crystal; space group; functional; remark; lowest optical phonon at the zone centre (negative if imaginary) [cm⁻¹]
TaCoCu4; F-43m; MACE-MPA-0 (machine-learned potential); -; 76.36
InGa2Sc3N6; Amm2, No. 38; PET-OMat-S (machine-learned potential); -; -163.8
Ti8GaN4; I4/m, No. 87; MACE-MPA-0 (machine-learned potential); -; 103.6
Ca4ZnCu5In2; Amm2, No. 38; PET-OMAD-S (machine-learned potential); -; 66.32
AlVO4; Cmcm, No. 63; PBEsol; -; 178.6
Zn2Hg2SSe3; R3m; PBEsol; -; 19.22
W3Co3Pt2; Pmm2, No. 25; MACE-MPA-0 (machine-learned potential); -; 19.36
Pt4RhCu5; C2/m, No. 12; SevenNet-l3i5 (machine-learned potential); -; 57.51
TiCo4Cu; F-43m, No. 216; r2SCAN; doubtful; 135.1
IrPTe; Pmn21, No. 31; PBEsol; -; 100.6
C6H2B2Cl2O4; P-1, No. 2; rVV10; -; 54.79
SrAg6Sn2; P4/mmm, No. 123; SevenNet-l3i5 (machine-learned potential); doubtful: it relaxed to a cell whose proportions differ from the given one's by over 8%; 29.56